First-principles data

With rev-vdW-DF2, we obtain for H loss from adsorbed (CH$_3$)$_3$CN to give CH$_3$C(CH$_2$)(CH$_3$)N* and H* on β-Mo$_2$N(001) with Mo/N termination a C-H distance in the transition state (breaking bond) of 1.50 Å, a magnitude of the transition state's imaginary frequency (rigid slab) of 966 cm-1, a net Bader charge on the adsorbate in the transition state of -1.18 e and a zero-point correction to the forward barrier of -0.16 eV.

Calculations on the surface reaction NH$_3$_ads → NH$_2$_ads + H_ads on Mo(321) with 9.0 × 10¹⁴ cm⁻² of preadsorbed C (in-plane cell area 1.11 nm²) with RPBE//rev-vdW-DF2 (remark: not checked against measurements; the surface itself rearranges; the layer rearranges into a higher form than its reference, and a lower one may exist; the search may have missed a lower arrangement of the layer; may include a further rebuilding of the surface) yield a reaction energy (each species adsorbed separately) of -0.38 eV.

With r2SCAN + spin-orbit coupling + Boltzmann transport with a constant mean free path, we obtain for MgCo$_6$Ge$_6$ in P6/mmm (cell and coordinates from the r²SCAN meta-GGA) (remark: the same calculation in r2SCAN missed its lab check; so anisotropic that a polycrystal's value can lie far from the mean) an ordinary weak-field Hall coefficient at 295 K (negative if electron-like) (field along a) of 3.29 ×10⁻¹⁰ m³/C, an ordinary weak-field Hall coefficient at 295 K (negative if electron-like) (field along c) of -8.54 ×10⁻¹⁰ m³/C and an ordinary weak-field Hall coefficient at 295 K (negative if electron-like) (averaged over directions) of -0.655 ×10⁻¹⁰ m³/C.

Calculations on breakdown of CCHC(C)O already adsorbed on ruthenium (10$\bar{1}$1) into CHC* and CCO* with optB88-vdW//rev-vdW-DF2 (remark: not checked against measurements) yield a reaction energy (each species adsorbed separately) of -0.35 eV.